Simulation summary

Q: What does PBEsol give for WGeSi in #12?
A: The ΔH_f is -0.22 eV atom⁻¹.

Q: What does r²SCAN give for ZnSc3Ru2 in #123?
A: The basal-plane ρ_e-ph at 300 K is 10.97 μΩ-cm, the phonon-limited resistivity along the c axis at 300 K is 11.93 μΩ-cm, the EPC constant λ is 0.342 and the mean free path of electrons at 300 K is 9.556 nm.

Q: What does PBEsol give for MgPtZn in #38?
A: The longitudinal sound velocity v_l (polycrystalline) is 4.353 km/s, the polycrystalline transverse sound velocity is 2.253 km/s and the θ_D from elastic constants is 304.5 K.

Q: What does r2SCAN-L give for AgAuS2 in #12 (+2% uniaxial strain along [100], other dimensions held)?
A: The average DOS within approximately ±0.2 eV of the Fermi level is 0.098 states/eV per atom.

Task: estimate the MACE-MPA-0 (machine-learned potential) result for W2MoC2Si in Amm2 (remark: without LO-TO splitting).
Answer: highest-frequency Γ mode without LO–TO splitting 576 cm^-1

Task: estimate the PBEsol result for IrPt2Ni in #47 (remark: without LO-TO splitting).
Answer: highest-frequency Γ mode without LO–TO splitting 215 cm^-1

Task: estimate the PBEsol result for Cs2NaIrO6 in #225 (remark: doubtful).
Answer: hole effective mass (harmonic mean over directions) 4.736 m₀

Q: What does PBEsol give for CuAl in #191?
A: The ΔH_f is -0.15 eV atom⁻¹.
As measured, CuAl (C2/m) has a formation enthalpy of -9.5 kcal/mol, or -0.206 eV/atom (298 K).

Task: estimate the PBEsol result for vacancy-ordered double perovskite rubidium chloroplatinate.
Answer: lowest zone-center optical phonon frequency (negative if imaginary) 44.99 cm^-1

Q: What does r²SCAN give for ScInAl2N4 in #10?
A: The minimum first-shell distance around Al is 2.069 Å and the largest Al–ligand distance in the first coordination shell is 2.110 Å.

Q: What does HSE06 give for Sc2InGaN4 in #160?
A: The calculated electronic band gap is 2.12 eV.

Q: What does r²SCAN give for Ti4Ir3RhSb4 in P-43m?
A: The hole effective mass (harmonic mean over directions) is 0.573 m₀, the isotropic shear modulus μ (Hill approximation) is 69.34 GPa, the E_Hill is 182.9 GPa, the frequency of the highest optical mode at Γ in the computed cell is 284.1 cm^-1, the enthalpy of mixing ΔH_mix from the F-43m end members TiRhSb and TiIrSb is 0.311 meV/atom and the Poisson's ratio (Hill) is 0.319.

Q: What does r²SCAN give for InGa2P3 in #36?
A: The ρ is 4.375 g/cm^3, the nearest-neighbor distance averaged over all atoms is 2.389 Å, the unit cell dimension a is 3.939 Å, the unit-cell parameter b is 20.56 Å, the c lattice constant is 6.508 Å and the mean distance between the phosphorus site and the 4 closest atoms is 2.428 Å.

Task: estimate the MACE-MPA-0 (machine-learned potential) result for PdPt3Ni4Ge2Si2 in #107.
Answer: isotropic shear modulus μ (Hill approximation) 35.59 GPa, E_Hill 100.1 GPa, frequency of the highest optical mode at Γ in the computed cell 405.2 cm^-1, enthalpy of mixing ΔH_mix from the P4mm end members Pt2Ni2GeSi and Pd2Ni2GeSi -3.748 meV/atom, Poisson's ratio (Hill) 0.406 and longitudinal sound velocity v_l (polycrystalline) 4.396 km/s

Task: estimate the r²SCAN result for Nb2Mo3Al in R-3m.
Answer: electrical resistivity at 300 K 17.4 μΩ-cm

Q: What does MACE-MPA-0 (machine-learned potential) give for SiGe3 in #160?
A: The lowest zone-center optical phonon frequency (negative if imaginary) is 58.41 cm^-1.

Q: What does optB88-vdW give for NbTiN in #157?
A: The average DOS within approximately ±0.2 eV of the Fermi level is 0.478 states/eV per atom.

Q: What does r²SCAN give for Pb3Ge2Se2Te3 in #44 (on the lattice of Pb3Sn2Se2Te3) (remark: without LO-TO splitting)?
A: The highest-frequency Γ mode without LO–TO splitting is 160 cm^-1.

Task: estimate the AM05 result for CdRuPdIn in F-43m.
Answer: K_0 160 GPa

Q: What does TM give for SrZn2GaSi in #107?
A: The average DOS within approximately ±0.2 eV of the Fermi level is 0.234 states/eV per atom.

Task: estimate the r²SCAN result for ThIn2F6 in #189.
Answer: relative permittivity ε_r (electronic contribution, averaged over directions) 3.581 and n_∞ (orientational average) 1.892

Task: estimate the HSE06 result for K2NaInI4 in P2/m (+0.75% uniaxial strain along [010]).
Answer: calculated lowest direct band-gap energy E_dir 3.573 eV

Q: What does r²SCAN give for NbGaF6 in #148 (remark: doubtful)?
A: The m_e* is 6.12 m₀.

Q: What does LDA give for In5GaS8 in I-4?
A: The average DOS within approximately ±0.4 eV of the Fermi level is 0.259 states/eV per atom.